According to RPBE//rev-vdW-DF2, HCOOH on Ru(10-15) with 2.4 Me-amd nm⁻² preadsorbed (1.69 nm² cell, Me-amd: N,N'-dimethylacetamidinate) (remark: the same calculation in rev-vdW-DF2 missed its lab check on clean surfaces; an adsorbed state may be short-lived; the clean surface's cell may differ in width) has a change in adsorption energy relative to the clean surface (positive = weaker binding) of 0.65 eV.
At the optB88-vdW//rev-vdW-DF2 level, MoH2Cp2 adsorbed on Mo(110) precovered with 1.7 (Cp) per nm² (simulation cell of 1.75 nm² in the surface plane) (remark: the same calculation in rev-vdW-DF2 missed its lab check on clean surfaces; an adsorbate's ring lies on the surface, and has nearly left its metal; an adsorbed state may be short-lived; it may split as it lands) shows a change in adsorption energy relative to the clean surface (positive = weaker binding) of 0.42 eV.
At the RPBE//rev-vdW-DF2 level, Al(CH3)3 on the Rh(211) surface at a hexafluoroacetylacetonate precoverage of 1.7 nm⁻² (1.78 nm² cell, hfac: hexafluoroacetylacetonate) (remark: the same calculation in rev-vdW-DF2 missed its lab check on clean surfaces; the layer rearranges into a higher form than its reference, and a lower one may exist; an adsorbed state may be short-lived; it may split as it lands; the layer has a lower arrangement that the search missed; the search may have missed a lower arrangement of the layer; the clean surface's cell may differ in width) shows a change in adsorption energy relative to the clean surface (positive = weaker binding) of 1.25 eV.